DFT results

| Formula | Symmetry | Case | measured | Functional | Remark | Result |
|---|---|---|---|---|---|---|
| Sr5AgZn4 | P4/mmm | (1 0 1) surface, 7.5 Å thick | - | DFT (PBEsol) | - | work function 3.08 eV |
| ThSe2Cl2 | C2/m | two-dimensional structure, 2 layers thick | - | HSE12 | - | mean electron mass 1.33 m_e |
| LaNiRuGe2 | I-4m2 | (100) surface, 8.1 Å film | - | r2SCAN meta-GGA | - | mean distance to the nearest neighbour 2.485 Å; distance between the film's outermost nuclei 6.556 Å; shortest distance between two atoms 2.272 Å |
| Hf2S3Te | - | neutral S vacancy (site 1 of 3) in a sheet, 36-atom cell | - | BEEF-vdW | doubtful | work function 4.82 eV |
| alpha-Sr2CrO4 | I4/mmm | (001) surface, 12.6 Å film | - | DFT-LDA | doubtful: it includes the strain energy of another functional's geometry | surface energy 0.79 J/m2 |
| MnPd10 | C2/m | - | - | SevenNet-l3i5 (machine-learned potential) | - | lowest optical phonon at the zone centre (negative if imaginary) 90.22 cm⁻¹ |
| LaRh2P2 | I4/mmm | (1 0 0) surface, 8.3 Å thick | - | r2SCAN meta-GGA | - | work function 4.05 eV |
| ordered Sr3Ga4.5Al6.5Zn | C222 | large pair separation | - | HISS | doubtful: it includes the strain energy of another functional's geometry | interaction energy of the pair (negative for attraction) 0.085 eV |
| Hf2Bi3Sb3 | Cm | - | - | DFT-LDA | - | density of states within about 0.4 eV of the Fermi level 0.498 states/eV per atom; energy of mixing from HfBi3 and HfSb3 in the Cmcm structure 9.196 meV/atom |
| SrHOCl | P63mc | (11-20) surface, 6.2 Å film | - | r²SCAN+D4 | - | theoretical smallest direct gap 4.771 eV |
| Ca3Al4Sn2 | P31m | neutral Ca-on-Sn antisite defect (Ca_{Sn}), 54-atom simulation cell | - | r²SCAN+D3(BJ)-ATM | - | density of states within about 0.4 eV of the Fermi level 0.336 states/eV per atom |
| CoAl3 | P63/mmc | - | CoAl3 (phase not stated): formation enthalpy = -36.4 kcal/mol (298 K) | r2SCAN meta-GGA | - | energy of formation -0.38 eV/atom |
| Zr3Se2 | I4/mmm | (1 0 0) surface, 5.5 Å thick | - | r²SCAN+SOC | - | work function 3.61 eV |
| Rh2Pt | P-3m1 | (0001) surface, 19.9 Å thick | - | r2SCAN meta-GGA | - | work function 5.25 eV |
| Cs4BeP2 | R-3m | (11-20) surface, 6.0 Å film | - | DFT (PBEsol) | - | ionization energy 1.70 eV |
| YSiTe3 | - | neutral vacancy on the Y sublattice (V_{Y}) in a sheet, 40-atom simulation cell | - | HISS | - | ionization energy 6.04 eV |
| orthorhombic gadolinium nickelate | - | (1 0 0) surface, 8.2 Å thick | - | r2SCAN meta-GGA | - | net moment 1.60 μB/atom |
| Al4NPAs2 | Pmm2 | N-site C (C_{N}), 1/4 substitution | - | r2SCAN meta-GGA | - | substitution energy 2.56 eV |
| ordered ScTe0.25Se0.75 | Pmmm | neutral vacancy on the Se sublattice (V_{Se}) (site 1 of 2), 32-atom supercell, elemental reference states | - | r2SCAN meta-GGA | - | defect formation energy 4.06 eV |
| VIrRh2 | P4/mmm | - | - | rev-vdW-DF2 | - | density of states within about 0.4 eV of the Fermi level 0.711 states/eV per atom |
| Cr4AgZnTe4Se4 | Imm2 | - | - | PET-OMat-S (machine-learned potential) | - | volume 24.1 Å³/atom |
| MgCdS2 | Pmc21 | (110) surface, 14.1 Å film | - | r²SCAN+rVV10 | - | ionization energy 6.46 eV |
| TiNi2Si3 | I4/mmm | (1 0 1) surface, 3.7 Å thick | - | r²SCAN+rVV10 | - | density of states within about 0.2 eV of the Fermi level 0.504 states/eV per atom |
| RbKSc2As2O | I4mm | (1 0 0) surface, 4.3 Å thick | - | r²SCAN+D3(BJ)-ATM | - | theoretical band gap 1.07 eV |